[r²SCAN] m-HfO2, Ag at the Hf position, total magnetic moment 1 μB for q = -2 and 0 μB for q = -3 (remark: the host also self-traps holes; such values missed their lab check): emission width at 0 K (hole capture at charge -3) = 0.42 eV